First-principles data

formula & space group & theory & net magnetization [μB/atom] \\
\hline
Li$_{3}$Fe$_{4}$CrO$_{8}$ & C2/m, No. 12 & r2SCAN+U & 0.44 \\
CoCr$_{2}$Ti$_{3}$(PO$_{4}$)$_{6}$ & P1, No. 1 & r2SCAN+U & 0.31 \\
Y$_{2}$Mg$_{3}$Ag & Pmm2, No. 25 & DFT-r2SCAN & 0.07 \\
Sr$_{2}$LaFe$_{2}$O$_{7}$ & I4/mmm, No. 139 & r2SCAN+U & 0.75 \\
Y$_{2}$Mn$_{4}$Al$_{3}$C$_{3}$ & C2/c, No. 15 & DFT-r2SCAN & 0.00 \\
Sr$_{3}$LaNi$_{2}$O$_{8}$ & Amm2, No. 38 & r2SCAN+U & 0.07 \\
Hf$_{2}$ZrTiN & P4/mmm, No. 123 & DFT-r2SCAN & 0.00 \\
BaCu$_{2}$V$_{2}$O$_{8}$ & P$\bar{1}$, No. 2 & r2SCAN+U & 0.00 \\